Calculated properties

MnCoGa in P-3m1 by DFT (r2SCAN) → cell volume per atom 12.7 Å3/atom
CrAlB in Cmcm by DFT (r2SCAN) → total magnetic moment per atom 0.00 Bohr magnetons per atom
In3Te2 in R-3m by r²SCAN+rVV10 → total magnetic moment per atom 0.00 Bohr magnetons per atom
C5A3 (Ca5Al6O14) by DFT (r2SCAN) → total magnetic moment per atom 0.00 Bohr magnetons per atom
Cu2GaBS4 in I-4 by r²SCAN+rVV10 → bulk elastic modulus 105 GPa
MnFeAl2 in P4/mmm by DFT (r2SCAN) → bulk elastic modulus 120 GPa
ordered MgTe0.75S0.25 in Pmm2 by DFT (r2SCAN) → G 15 GPa, E-modulus 41 GPa
KCdAs in P4/nmm by G₀W₀@r²SCAN (with r²SCAN's spin-orbit coupling added) → calculated smallest direct gap from G0W0 with spin-orbit coupling 0.94 eV, calculated energy difference between the lowest direct and fundamental quasiparticle gaps (G₀W₀ including spin–orbit coupling) 0.00 eV
VFe4Co in P4/mmm by PBEsol+DMFT at 600 K with a fixed double counting, paramagnetic → band gap of the paramagnetic state from DMFT 0.0 eV, maximum root-mean-square z component of the instantaneous local moment in DMFT 2.64 μ_B, largest screened local moment along one axis from paramagnetic DMFT 2.34 μ_B
Rh2FeGa in Fm-3m by DFT (r2SCAN) → cell volume per atom 13.4 Å3/atom
BaMg2O3 in P-3m1 by DFT (r2SCAN) → formation energy -2.57 eV/atom
Mn3Fe5 in Pmm2 by DFT (r2SCAN) → total magnetic moment per atom 0.00 Bohr magnetons per atom
Al2VO5 in Cmcm by r²SCAN+rVV10 → formation energy -3.05 eV/atom
Mg3Rh5B2 in P4/mbm by DFT (r2SCAN) → bulk elastic modulus 163 GPa
Sc6Co2Ge in Immm by derived from r²SCAN and from the RPA on formation and cohesion (on r²SCAN's orbitals) → formation energy difference (RPA − DFT) -0.03 eV/atom
Pt5Al3 in Pbam by DFT-PBEsol → total magnetic moment per atom 0.00 Bohr magnetons per atom
CaZrGeO5 in P-1 by DFT (r2SCAN) → calculated band gap E_g 4.53 eV
LiPN2 in I-42d by DFT (r2SCAN) → formation energy -0.96 eV/atom
La8Ge5Te(301) in I-4 by DFT (r2SCAN) → E_surf 0.92 J/m²
Mg3Ni7As4 in C2/m by DFT (r2SCAN) → bulk elastic modulus 131 GPa
La2B2C3 in C2/m, no spin by DFT (r2SCAN) → theoretical density 4.88 g/cm3, cohesive energy of the solid 6.57 eV/atom
TiSnSb in Fddd by DFT-PBEsol → G 57 GPa, E-modulus 143 GPa
Hf6TcFe5(011) in Immm, no spin by DFT (r2SCAN) → work function φ 3.58 eV
Li4AgF5 in R-3m by DFT (r2SCAN) → theoretical density 4.20 g/cm3, decomposition energy (negative if stable) 16 meV atom⁻¹, cohesive energy of the solid 4.11 eV/atom